Computed values

At the HSE06 level, freestanding 1T-HfS2 monolayer with one Ti adatom (remark: such sites, shapes and spins missed their lab check) shows a vertical height of Ti above the outermost atomic layer of the monolayer, charge state -2 of 0.82 Å and a Bader charge of the Ti atom in charge state -2 of 1.18 e.